First-principles data

Sb substituting for Ta in TaWS3Se [P3m1] (1 in 4) was studied in PBE+D3(BJ), where its substitution energy equals 4.31 eV.
Within PET-OMat-S (machine-learned potential), chlorine replacing selenium (ClSe) in a sheet of GePtS2Se2 (site fraction 1/12) is found to have a substitution energy of -0.18 eV.
In substituting for Zn (site 1 of 4) in MgBeZn4Se6 [P3m1] (1 in 12) was studied in PBEsol, where its substitution energy equals 1.50 eV.
Antimony replacing cadmium (SbCd) (site 1 of 2) in ordered Mg0.25Cd0.5Zn0.25O [P3m1] (site fraction 1/8) was studied in PET-OMat-S (machine-learned potential), where its substitution energy equals 0.52 eV.
Within PBE+rVV10L, palladium on a lattice site (PdAg) in Ag (site fraction 1/27) (remark: doubtful: it includes the strain energy of another functional's geometry) is found to have a substitution energy of -0.15 eV.
Strontium replacing yttrium (SrY) in MgYAg [P31m] (site fraction 1/9) was studied in SevenNet-0 (machine-learned potential), where its substitution energy equals 0.36 eV.
Within PBEsol+D3, oxygen replacing sulfur (OS) in zincblende ZnS (site fraction 1/16) is found to have a substitution energy of -0.96 eV.
Within PBE, bismuth replacing titanium (BiTi) in rutile (TiO2) (site fraction 1/8) (remark: doubtful: it includes the strain energy of another functional's geometry) is found to have a substitution energy of 7.85 eV.
N substituting for O (next to 4 Mg and 2 Zn) in Mg6CrZnO8 [P4/mmm] (1 in 16) was studied in LDA (remark: doubtful: it includes the strain energy of another functional's geometry), where its substitution energy equals 2.52 eV.
Within r2SCAN+D4, In substituting for Cd in Li2AuCd [Fm-3m] (1 in 8) (remark: doubtful: it includes the strain energy of another functional's geometry) is found to have a substitution energy of -0.13 eV.
Within PBE, oxygen replacing nitrogen (ON) (site 4 of 6) in In4GaAlN6 [P3m1] (site fraction 1/18) (remark: doubtful: it includes the strain energy of another functional's geometry) is found to have a substitution energy of -2.12 eV.
Within r2SCAN+rVV10, copper replacing zinc (CuZn) (site 2 of 2) in ordered Mg0.2Zn0.8O [I4/mmm] (site fraction 1/20) (remark: doubtful: it includes the strain energy of another functional's geometry) is found to have a substitution energy of 2.11 eV.
Mo substituting for Ta (6-fold site) in Ti3Ta3Al2C4 [P-3m1] (1 in 12) was studied in r2SCAN, where its substitution energy equals 1.27 eV.
Within PBE, lead replacing antimony (PbSb) (next to 4 Bi, 2 Sb and 6 Yb) in YbBiSb [Amm2] (site fraction 1/12) is found to have a substitution energy of 0.35 eV.
Within MACE-MPA-0 (machine-learned potential), Nb substituting for Ti (site 2 of 6) in Zr2Ti3 [Cm] (1 in 18) is found to have a substitution energy of 0.12 eV.
K substituting for Ba in BaSrSi4 [P2/m] (1 in 4) was studied in PET-OMAD-S (machine-learned potential), where its substitution energy equals 1.23 eV.
Se substituting for Br in vacancy-ordered double perovskite K2PtBr6 [Fm-3m] (1 in 24) was studied in PBE (remark: doubtful: it includes the strain energy of another functional's geometry), where its substitution energy equals 1.82 eV.
Bismuth replacing tellurium (BiTe) (3-fold site) in rhombohedral Sb2Te3 [R-3m] (site fraction 1/21) was studied in rev-vdW-DF2, where its substitution energy equals 0.44 eV.
Silver replacing nickel (AgNi) (next to 1 Ge, 6 Ni and 6 Si) in ordered NiGe0.25Si0.75 [R3] (site fraction 1/16) was studied in LDA (remark: doubtful: it includes the strain energy of another functional's geometry), where its substitution energy equals 2.42 eV.
Ga substituting for Sn (site 5 of 5) in Si6GeSn5 [P3m1] (1 in 15) was studied in rev-vdW-DF2 (remark: doubtful: it includes the strain energy of another functional's geometry), where its substitution energy equals -0.14 eV.
Indium replacing silicon (InSi) (site 2 of 4) in ordered Zr0.75Ti0.25Si [Pm] (site fraction 1/16) was studied in PBEsol, where its substitution energy equals 1.98 eV.
Within r2SCAN, Bi substituting for Se (next to 1 Sn and 2 Ti) in TiSnSe4 [P2/m] (1 in 16) (remark: doubtful: it includes the strain energy of another functional's geometry) is found to have a substitution energy of 0.39 eV.
Within PBEsol, molybdenum replacing tungsten (MoW) (site 2 of 4) in ordered WGe0.75Si1.25 [Cm] (site fraction 1/12) is found to have a substitution energy of -0.58 eV.
Within LDA, germanium replacing aluminum (GeAl) in ordered Ga0.5Al0.5P0.5As0.5 [R3m] (site fraction 1/7) (remark: doubtful: it includes the strain energy of another functional's geometry) is found to have a substitution energy of 1.82 eV.
Calcium replacing scandium (CaSc) in ScIn3O6 [R3] (site fraction 1/4) was studied in LAK (remark: doubtful: it includes the strain energy of another functional's geometry), where its substitution energy equals 4.38 eV.
Aluminum replacing tin (AlSn) in SnSi2 [I-4m2] (site fraction 1/10) was studied in PBE (remark: doubtful: it includes the strain energy of another functional's geometry), where its substitution energy equals 0.20 eV.
Cadmium replacing gallium (CdGa) (next to 3 As and 1 Sb) in ordered GaAs0.5Sb0.5 [P3m1] (site fraction 1/18) was studied in r2SCAN+D3(BJ) (remark: doubtful: it includes the strain energy of another functional's geometry), where its substitution energy equals 0.55 eV.
Zinc replacing gallium (ZnGa) (site 1 of 2) in In2GaN3 [P3m1] (site fraction 1/6) was studied in PET-OMat-S (machine-learned potential), where its substitution energy equals 1.43 eV.
Arsenic on a lattice site (AsC) in C [Fd-3m] (site fraction 1/54) was studied in LDA (remark: doubtful: it includes the strain energy of another functional's geometry), where its substitution energy equals 10.25 eV.
La substituting for Gd in GdBi2O4I [P4/mmm] (1 in 4) was studied in PBEsol, where its substitution energy equals 0.10 eV.
Within MACE-MPA-0 (machine-learned potential), Zn substituting for Li in alpha-LiAlO2 [R-3m] (1 in 16) is found to have a substitution energy of 3.20 eV.
Sb substituting for Sn (site 1 of 2) in Sn3GeO8 [Cmmm] (1 in 6) was studied in SCAN (remark: doubtful: it includes the strain energy of another functional's geometry), where its substitution energy equals 1.97 eV.